First-principles data

## BaPtZn (P63/mmc)
DFT (r2SCAN) results
width of the energy range where the principal components of Re ε differ in sign: 0.00 eV
average interband ε₂ between 800 and 2500 nm: 22

## Au₈Ca₃Sn (R3m)
DFT (r2SCAN) results
width of the energy range where the principal components of Re ε differ in sign: 0.00 eV
average interband ε₂ between 800 and 2500 nm: 58

## AlNb (P4/mmm)
DFT (r2SCAN) results
width of the energy range where the principal components of Re ε differ in sign: 0.00 eV
average interband ε₂ between 800 and 2500 nm: 35

## Sr2IrPd3Sb4 (P-4m2)
DFT (r2SCAN) results
width of the energy range where the principal components of Re ε differ in sign: 0.13 eV
average interband ε₂ between 800 and 2500 nm: 33